First-principles data

[PET-OMat-S (machine-learned potential)] MgYAuCd (space group F-43m, cubic): formation energy = -0.55 eV/atom
[SevenNet-0 (machine-learned potential)] MgZn5O6 (space group R3): formation energy = -1.67 eV/atom